DFT results

When Sc incorporated on the Hf sublattice neighboring Ti incorporated on the Hf sublattice in monoclinic HfO2 [P21/c] is calculated with HSE06 (remark: the host may rearrange around Sc_Hf–Ti_Hf(+1)), the net spin moment at charge +1 is 2 μ_B.